* Ba2Ca2PBiO (space group I4mm): r²SCAN calculated largest eigenvalue gap in the neighborhood of the Fermi level 0.667 eV, calculated HOMO-LUMO energy gap ΔE_HL 0.667 eV